## Si3Ge (P-4m2) doped with tellurium to 7.5×10²⁰ cm⁻³ (2.08% of the silicon sites), ordered alloy, periodic array of neutral dopants, site beside 2 Si and 2 Ge, at the undoped r2SCAN lattice, site symmetry mm2, no spin-orbit coupling
LAK on r2SCAN geometries results
remark: not checked against measurements; another form is close in energy, and other methods may prefer it
free-electron count per dopant: 2

## zinc-blende AlSb, beryllium atom occupying an aluminum lattice site (BeAl), q = -1, n_def = 1 × 10²⁰ cm⁻³, no scattering by free carriers
HSE06 (partly with r2SCAN force constants) + T-matrix and Boltzmann transport results
remark: the same calculation in r2SCAN missed its lab check on dopants that give free carriers
lattice thermal conductivity κ_L at room temperature in the mass-only approximation for defect scattering: 63.4 W m-1 K-1

## Ga2O3 [C2/m], β-gallia-type structure, axes b < c < a, β = 104°, in biaxial tension in (100), equal strains in the plane, free along its normal
r2SCAN results
separation of the gallium–oxygen neighbours most extended by the load when biaxially strained by 0%: 2.078 angstrom
separation of the gallium–oxygen neighbours most extended by the load when biaxially strained by 0.8%: 2.093 angstrom
separation of the gallium–oxygen neighbours most extended by the load when biaxially strained by 2%: 2.116 angstrom
separation of the gallium–oxygen neighbours most extended by the load when biaxially strained by 4%: 2.159 angstrom
separation of the gallium–oxygen neighbours most extended by the load when biaxially strained by 6%: 2.207 angstrom

## elementary step Mo(NH2)I2* → MoI2* + NH2* on the Mo/N termination of β-Mo2N(001)
rev-vdW-DF2 results
remark: this method puts whole depositions too far uphill; the program warned about an electronic state
reaction energy for separately adsorbed reactants and products: 0.38 eV